[r²SCAN] ordered Ta2.5Nb0.5Si (P-4m2) (remark: doubtful: the cell and its end members may not have kept one structure): alloy formation enthalpy from the Pm-3n parent compounds Nb3Si and Ta3Si = 0.005 meV atom⁻¹
[r2SCAN+D3(BJ)-ATM+SOC] Ta2NbSi (Ama2) (remark: doubtful: the cell and its end members may not have kept one structure): alloy formation enthalpy from the Pm-3n parent compounds Nb3Si and Ta3Si = 2.932 meV atom⁻¹